HSE06 on r²SCAN geometries predicts that an O atom (bonded to 4 In; to 3 In without the defect; 2.83 Å from the defect) at an O vacancy (charge 0; the missing O was bonded to 3 In and 1 Ga; nearest metals In at 1.5 Å, In at 2.4 Å, Ga at 2.5 Å, In at 2.6 Å and In at 2.8 Å) in non-crystalline In-Ga oxide of metal composition In:Ga = 3:1 (remark: such values missed their lab check; a learned potential made the glass; it may ionize in a larger cell; includes a lasting rearrangement of the glass) has a quadrupole coupling C_Q of ¹⁷O of 2.62 MHz.
DFT-r2SCAN gives an O atom (bonded to 2 In and 2 Zn; 3.79 Å from the defect) at an O vacancy (charge 0; the missing O was bonded to 2 In and 2 Zn; nearest metals Zn at 1.4 Å, In at 1.8 Å, Zn at 1.9 Å, In at 2.5 Å and In at 3.5 Å) in amorphous In-Ga-Zn oxide (In:Ga:Zn = 2:1:3) (remark: such values missed their lab check; a learned potential made the glass) a quadrupole coupling C_Q of ¹⁷O of 2.44 MHz and a field-gradient asymmetry η of 0.46.
HSE06 on r²SCAN geometries gives an O atom (bonded to 4 In; 3.70 Å from the defect) at interstitial H (charge +1; as a hydroxyl; nearest metals Zn at 2.4 Å, Ga at 2.5 Å, In at 2.6 Å, In at 2.8 Å and In at 2.9 Å) in amorphous mixed oxide of indium, gallium and zinc in the atomic proportions 4:1:1 (remark: such values missed their lab check; a learned potential made the glass) a quadrupole coupling C_Q of ¹⁷O of -2.50 MHz.
HSE06 on r²SCAN geometries predicts that an O atom (bonded to 1 Ga and 2 Zn; 2.66 Å from the defect) at interstitial H (charge +1; as a hydroxyl; nearest metals Zn at 2.5 Å, Ga at 2.5 Å, Zn at 2.6 Å, Zn at 2.9 Å and Zn at 3.1 Å) in non-crystalline Ga-Zn oxide of metal composition Ga:Zn = 1:2 (remark: such values missed their lab check; a learned potential made the glass) has a quadrupole coupling C_Q of ¹⁷O of 5.54 MHz.
DFT-r2SCAN predicts that an O atom (bonded to 3 In and 1 Ga; 3.68 Å from the defect) at an O vacancy holding one H (charge -1; as H on metal; the missing O was bonded to 2 In and 2 Zn; nearest metals Zn at 1.7 Å, In at 1.9 Å, Zn at 2.2 Å, In at 2.4 Å and Zn at 3.3 Å) in amorphous mixed oxide of indium, gallium and zinc in the atomic proportions 3:1:1 (remark: such values missed their lab check; a learned potential made the glass; it may ionize in a larger cell; metals trap two of the electrons, and in HSE06 such forms are almost never as stable as charge +1) has a quadrupole coupling C_Q of ¹⁷O of -3.69 MHz and a field-gradient asymmetry η of 0.70.
LAK on r²SCAN geometries predicts that an O atom (bonded to 2 In and 1 Ga; 3.49 Å from the defect) at an O vacancy holding one H (charge -1; as H on metal; the missing O was bonded to 2 In and 1 Ga; nearest metals Ga at 1.9 Å, In at 2.2 Å, In at 2.3 Å, In at 3.0 Å and In at 3.6 Å) in non-crystalline In-Ga oxide of metal composition In:Ga = 2:1 (remark: such values missed their lab check; a learned potential made the glass; it may ionize in a larger cell; metals trap two of the electrons, and in HSE06 such forms are almost never as stable as charge +1; includes a lasting rearrangement of the glass) has a quadrupole coupling C_Q of ¹⁷O of 4.38 MHz.
DFT-r2SCAN predicts that an O atom (bonded to 3 Ga; 2.65 Å from the defect) at an O vacancy (charge 0; the missing O was bonded to 1 In, 2 Ga and 1 Zn; nearest metals Ga at 1.5 Å, Zn at 1.7 Å, Ga at 2.3 Å, In at 2.3 Å and Ga at 3.5 Å) in amorphous mixed oxide of indium, gallium and zinc in the atomic proportions 1:4:1 (remark: such values missed their lab check; a learned potential made the glass) has a quadrupole coupling C_Q of ¹⁷O of 4.73 MHz and a field-gradient asymmetry η of 0.52.
DFT-r2SCAN predicts that an O atom (bonded to 3 Ga; 3.18 Å from the defect) at an O vacancy (charge 0; the missing O was bonded to 3 Ga; nearest metals Ga at 1.4 Å, Ga at 1.7 Å, Ga at 2.1 Å, Ga at 3.1 Å and Ga at 3.6 Å) in non-crystalline In-Ga oxide of metal composition In:Ga = 1:5 (remark: such values missed their lab check; a learned potential made the glass) has a quadrupole coupling C_Q of ¹⁷O of 2.59 MHz and a field-gradient asymmetry η of 0.62.
HSE06 on r²SCAN geometries predicts that an O atom (bonded to 2 In and 1 Ga; 2.76 Å from the defect) at interstitial H (charge -1; as H on metal; nearest metals In at 1.8 Å, Ga at 1.9 Å, Ga at 2.6 Å, In at 2.7 Å and Ga at 3.2 Å) in non-crystalline In-Ga oxide of metal composition In:Ga = 1:2 (remark: such values missed their lab check; a learned potential made the glass; usually not the lowest form at this charge) has a quadrupole coupling C_Q of ¹⁷O of 6.91 MHz.
DFT-r2SCAN gives an O atom (neighbours Zn at 1.90 Å (which has 4 O), Zn at 1.93 Å (4 O), Zn at 1.97 Å (3 O), In at 2.22 Å (6 O); 3.11 Å from the defect) at interstitial H (charge -1; as H on metal; nearest metals Zn at 1.6 Å, In at 1.9 Å, Zn at 2.2 Å, Zn at 3.1 Å and In at 3.2 Å) in amorphous In-Zn oxide (In:Zn = 1:5) (remark: such values missed their lab check; a learned potential made the glass; usually not the lowest form at this charge; includes a lasting rearrangement of the glass) a quadrupole coupling C_Q of ¹⁷O of -2.09 MHz and a field-gradient asymmetry η of 0.70.
DFT-r2SCAN predicts that an O atom (bonded to 3 Ga; 3.62 Å from the defect) at an O vacancy holding one H (charge +1; as H on metal; the missing O was bonded to 3 Ga; nearest metals Ga at 1.9 Å, Ga at 2.1 Å, Ga at 2.1 Å, Ga at 3.0 Å and Ga at 3.2 Å) in amorphous Ga$_2$O$_3$ (a-Ga$_2$O$_3$) (remark: such values missed their lab check; a learned potential made the glass) has a quadrupole coupling C_Q of ¹⁷O of 5.09 MHz and a field-gradient asymmetry η of 0.21.
DFT-r2SCAN gives an O atom (neighbours Zn at 1.90 Å (which has 4 O), Zn at 2.01 Å (4 O), Zn at 2.02 Å (4 O), In at 2.08 Å (5 O); 2.39 Å from the defect) at an O vacancy (charge +2; the missing O was bonded to 2 In and 2 Zn; nearest metals Zn at 2.1 Å, Zn at 2.5 Å, In at 2.5 Å, Zn at 2.9 Å and In at 2.9 Å) in non-crystalline In-Zn oxide of metal composition In:Zn = 1:3 (remark: such values missed their lab check; a learned potential made the glass; includes a lasting rearrangement of the glass) a quadrupole coupling C_Q of ¹⁷O of -2.14 MHz and a field-gradient asymmetry η of 0.22.
HSE06 on r²SCAN geometries predicts that an O atom (bonded to 4 Zn; 3.35 Å from the defect) at interstitial H (charge +1; as a hydroxyl; nearest metals Zn at 2.4 Å, Zn at 2.4 Å, Zn at 2.5 Å, Zn at 2.7 Å and In at 2.7 Å) in amorphous mixed oxide of indium, gallium and zinc in the atomic proportions 1:1:4 (remark: such values missed their lab check; a learned potential made the glass) has a quadrupole coupling C_Q of ¹⁷O of 1.44 MHz.
HSE06 on r²SCAN geometries gives an O atom (bonded to 3 In and 1 Ga; 3.08 Å from the defect) at an O vacancy (charge 0; the missing O was bonded to 3 In and 1 Ga; nearest metals Ga at 1.6 Å, In at 2.0 Å, In at 2.6 Å, In at 2.6 Å and In at 3.6 Å) in amorphous mixed oxide of indium, gallium and zinc in the atomic proportions 3:2:1 (remark: such values missed their lab check; a learned potential made the glass) a quadrupole coupling C_Q of ¹⁷O of -2.39 MHz.
LAK on r²SCAN geometries gives an O atom (bonded to 2 In and 3 Zn at 2.07 to 2.31 Å) in non-crystalline In-Zn oxide of metal composition In:Zn = 1:2 (quenched structure 4, no defects) (remark: such values missed their lab check; a learned potential made the glass) a quadrupole coupling C_Q of ¹⁷O of 2.52 MHz.
LAK on r²SCAN geometries predicts that an O atom (bonded to 1 Ga and 2 Zn; 3.36 Å from the defect) at an O vacancy (charge 0; the missing O was bonded to 2 Ga and 1 Zn; nearest metals Zn at 1.5 Å, Ga at 1.6 Å, Ga at 2.5 Å, Zn at 3.0 Å and Ga at 3.3 Å) in non-crystalline Ga-Zn oxide of metal composition Ga:Zn = 1:1 (remark: such values missed their lab check; a learned potential made the glass) has a quadrupole coupling C_Q of ¹⁷O of 5.20 MHz.